* hydroxylated m-HfO<sub>2</sub>(-111) with terminal and bridging OH coverages of 2.3 and 2.3 nm⁻², C atom (in C8H20N2OTa; bonded to N and 3 C) of the adsorbed product of the step O-Ta(NtBu)(NEt2)2* + H2O → O-Ta(NtBu)(NEt2)(OH)* + HNEt2 (earlier: Ta(NtBu)(NEt2)3 binds at O-H and loses NEt2 as HNEt2), areal coverage of 0.76 per square nanometer: HSE06 ΔSCF on r²SCAN+rVV10 geometries (remark: its lab check passed, but had no case like this; the product may have lower forms) core-level C 1s binding energy (from the vacuum level of the adsorbate-free surface, calibrated to one measured line) 290.74 eV